Calculated properties

| formula | symmetry | system | theory | result |
|---|---|---|---|---|
| Zr2IrZn | P21/m | (010) surface, 8.6 Å film | SG4 | workfunction 3.8 eV |
| Sr₂MgSb₂ | Cmc2₁, orthorhombic | (100) surface, 4.7 Å thin film | HISS | calculated minimum direct band gap 1.107 eV |